Crystal; System; Theory; Remark; Result
hydroxylated rutile SnO2(110), with 4.7 terminal OH and 4.7 bridging OH per nm²; "band of the bend of OH bonded to two Sn (the higher in wavenumber of 2 such; 6 modes per cell), 1.3 nm² cell"; r2SCAN+rVV10; such values missed their lab check in r2SCAN+rVV10; "minimum harmonic wavenumber among the band's modes 1186 cm⁻¹; harmonic vibrational frequency of the band's highest mode 1239 cm⁻¹"
(111)-oriented diamond with hydrogen termination (one H per topmost C); band of the C-H stretch of CH bonded to three C (4 modes per cell) at the reacting site before the step C-H* + SiMe3(NMe2) → C-SiMe3* + HNMe2, 0.9 nm² cell; r2SCAN+rVV10; -; "minimum harmonic wavenumber among the band's modes 2915 cm⁻¹; harmonic vibrational frequency of the band's highest mode 2926 cm⁻¹"
bare β-Si3N4(0001); "band of the rock of CH3 bonded to C (mixed with the C-C stretch of CH3 bonded to C; the 3rd highest in wavenumber of 4 such; 5 modes per cell) at the reacting site after the step Hf(NEtMe)4 → Hf(NEtMe)3* + NEtMe*, 1.5 nm² cell"; r2SCAN+rVV10; "such values missed their lab check in r2SCAN+rVV10; the product may have lower forms"; "minimum harmonic wavenumber among the band's modes 1005 cm⁻¹; harmonic vibrational frequency of the band's highest mode 1070 cm⁻¹; band position in the harmonic approximation with the electric vector perpendicular to the surface 1014 cm⁻¹; harmonic wavenumber ν̃ probed by an in-plane electric field 1037 cm⁻¹"
hydrogen-terminated germanium (100)-(2×1) with one hydrogen atom at each end of every dimer; band of the antisymmetric deformation of CH3 bonded to N (12 modes per cell) at the reacting site after the step Ge-H* + Hf(NMe2)4 → Ge-Hf(NMe2)3* + HNMe2, 1.3 nm² cell; r2SCAN+rVV10; the product may have lower forms; "minimum harmonic wavenumber among the band's modes 1420 cm⁻¹; harmonic vibrational frequency of the band's highest mode 1507 cm⁻¹; band position in the harmonic approximation with the electric vector perpendicular to the surface 1480 cm⁻¹; harmonic wavenumber ν̃ probed by an in-plane electric field 1470 cm⁻¹"
OH/H₂O-terminated GaN(0001) (3:1 ratio, all surface Ga atoms capped); "band of the bend of OH bonded to Ga (mixed with the wag of OH2 bonded to Ga; the higher in wavenumber of 2 such; 7 modes per cell), 1.0 nm² cell"; r2SCAN+rVV10; the slab has an unscreened polarization field; "minimum harmonic wavenumber among the band's modes 895 cm⁻¹; harmonic vibrational frequency of the band's highest mode 994 cm⁻¹"
AlN(10-10), with one NH2 on each top Al and one H on each top N; band of the symmetric C-H stretch of CH3 bonded to Si (3 modes per cell) at the reacting site after the step N-H* + SiMe3(NMe2) → N-SiMe3* + HNMe2, 0.9 nm² cell; r2SCAN+rVV10; the product may have lower forms; "minimum harmonic wavenumber among the band's modes 2992 cm⁻¹; harmonic vibrational frequency of the band's highest mode 3024 cm⁻¹"
amorphous SiO₂ with 4.1 OH/nm²; band of the symmetric C-H stretch of CH3 bonded to O (2 modes per cell) at the reacting site after the step O-H* + SiPh(OMe)3 → O-SiPh(OMe)2* + MeOH, 1.5 nm² cell; r2SCAN+rVV10; "such values missed their lab check in r2SCAN+rVV10; one small patch, and a learned potential made the glass; the product may have lower forms"; "minimum harmonic wavenumber among the band's modes 2992 cm⁻¹; harmonic vibrational frequency of the band's highest mode 3014 cm⁻¹; band position in the harmonic approximation with the electric vector perpendicular to the surface 3009 cm⁻¹; harmonic wavenumber ν̃ probed by an in-plane electric field 2993 cm⁻¹"
hydroxylated α-Al2O3(0001), with 15.3 bridging OH per nm²; "band of the bend of OH bonded to two Al and Hf (the lower in wavenumber of 2 such; 2 modes per cell) at the reacting site after the step O-HfCl3* + H2O → O-HfCl2(OH)* + HCl (earlier: HfCl4 binds at O-H and loses Cl as HCl), 1.4 nm² cell"; r2SCAN+rVV10; "such values missed their lab check in r2SCAN+rVV10; the product may have lower forms; less sure, as it couples to atoms that were held"; "minimum harmonic wavenumber among the band's modes 855 cm⁻¹; harmonic vibrational frequency of the band's highest mode 864 cm⁻¹; band position in the harmonic approximation with the electric vector perpendicular to the surface 855 cm⁻¹; harmonic wavenumber ν̃ probed by an in-plane electric field 861 cm⁻¹"